Formula; Space group; Case; experimental value; Method; Remark; Result
Ba3TaTi2O9; P4/mmm, #123; at 3 GPa; -; DFT-r2SCAN; -; "lattice constant a 4.014 Å; lattice constant c 12.08 Å; density 7.105 g/cm³; mean distance to the nearest neighbour 2.146 Å; shortest distance from Ta to its first shell of neighbours 1.987 Å; longest distance from Ta to its first shell of neighbours 2.007 Å"
MnSbO3; C2/c, #15; no spin; -; DFT-PBE; -; "lattice constant a 9.330 Å; lattice constant b 5.411 Å; lattice constant c 9.599 Å; density 6.541 g/cm³; mean distance to the nearest neighbour 1.991 Å"
WMo2; I4/mmm, #139; -; -; DFT-PBE; -; "lattice constant a 3.169 Å; lattice constant c 9.517 Å; density 13.06 g/cm³; mean distance to the nearest neighbour 2.745 Å"
Hf2ZrTiS8; P2/m; -; -; PBE+D3(BJ); -; "lattice constant a 8.379 Å; lattice constant b 3.562 Å; lattice constant c 8.411 Å; density 4.993 g/cm³; mean distance to the nearest neighbour 2.493 Å; β of the conventional cell 94.34 °"
Nb2TiWO8; Cm; -; -; DFT-r2SCAN; -; "lattice constant a 12.50 Å; lattice constant b 3.989 Å; lattice constant c 6.394 Å; density 5.961 g/cm³; mean distance to the nearest neighbour 1.916 Å; β of the conventional cell 107.6 °"
Ti4WC5; R-3m, #166; +1% uniaxial strain along [0001]; -; DFT-PBEsol; -; "lattice constant a 3.030 Å; lattice constant c 37.75 Å; density 7.226 g/cm³; mean distance to the nearest neighbour 2.148 Å; shortest distance from Ti to its first shell of neighbours 2.139 Å; longest distance from Ti to its first shell of neighbours 2.166 Å"
Co2CuAl2; R-3m, #166; -; -; DFT-PBE; -; "lattice constant a 2.685 Å; lattice constant c 30.64 Å; density 6.130 g/cm³; mean distance to the nearest neighbour 2.474 Å; longest distance from Co to its first shell of neighbours 2.685 Å"
Ru4Ir; P-3m1, #164; -0.5% uniaxial strain along [0001]; -; DFT-PBE; -; "lattice constant a 2.731 Å; lattice constant c 21.48 Å; density 14.28 g/cm³; mean distance to the nearest neighbour 2.651 Å; shortest distance from Ir to its first shell of neighbours 2.678 Å; longest distance from Ir to its first shell of neighbours 2.749 Å"
Pt2GeSi; Pmc21; -0.75% uniaxial strain along [010]; -; DFT (LDA); -; "lattice constant a 3.627 Å; lattice constant b 11.83 Å; lattice constant c 5.660 Å; density 13.43 g/cm³; mean distance to the nearest neighbour 2.431 Å; shortest distance from Si to its first shell of neighbours 2.403 Å"
H2Sb2HfO6; P-3m1, #164; at 1.5 GPa; -; PBE+D3(BJ); -; "lattice constant a 5.964 Å; lattice constant c 5.026 Å; density 5.577 g/cm³; mean distance to the nearest neighbour 1.827 Å; shortest distance from Hf to its first shell of neighbours 2.051 Å; longest distance from Hf to its first shell of neighbours 2.051 Å"
thorium; Fm-3m, #225; started as fcc; a = 5.08 Å (fcc), density = 11.72 g/cm³ (ccp); DFT-r2SCAN; -; "lattice constant a 5.060 Å; density 11.90 g/cm³; mean distance to the nearest neighbour 3.578 Å; shortest distance from Th to another atom 3.578 Å"
NbZr2O6; P-3m1; -1% biaxial strain in the (11-20) plane; -; DFT-PBE; -; "lattice constant a 3.575 Å; lattice constant c 8.710 Å; density 6.334 g/cm³; mean distance to the nearest neighbour 2.166 Å; shortest distance from Zr to its first shell of neighbours 2.188 Å; longest distance from Zr to its first shell of neighbours 2.219 Å"
ordered MgGe0.5Si0.5N2; Pc, #7; -2% uniaxial strain along [100]; -; DFT (LDA); -; "lattice constant a 4.947 Å; lattice constant b 6.545 Å; lattice constant c 5.359 Å; density 3.931 g/cm³; mean distance to the nearest neighbour 1.842 Å; shortest distance from Si to its first shell of neighbours 1.733 Å"
Ca2TiMnO6; P4/mmm, #123; -; -; DFT (LDA); not the ground state; "lattice constant a 3.755 Å; lattice constant c 7.453 Å; density 4.407 g/cm³; mean distance to the nearest neighbour 2.003 Å"
ordered CoNiSi0.5Ge1.5; Pm, #6; -; -; DFT-PBEsol; -; "lattice constant a 5.280 Å; lattice constant b 3.253 Å; lattice constant c 5.860 Å; density 7.940 g/cm³; mean distance to the nearest neighbour 2.300 Å; β of the conventional cell 90.22 °"
NbMoAl4; F222, #22; -; -; DFT-PBE; -; "lattice constant a 5.034 Å; lattice constant b 8.429 Å; lattice constant c 9.127 Å; density 5.090 g/cm³; mean distance to the nearest neighbour 2.696 Å; shortest distance from Mo to its first shell of neighbours 2.696 Å"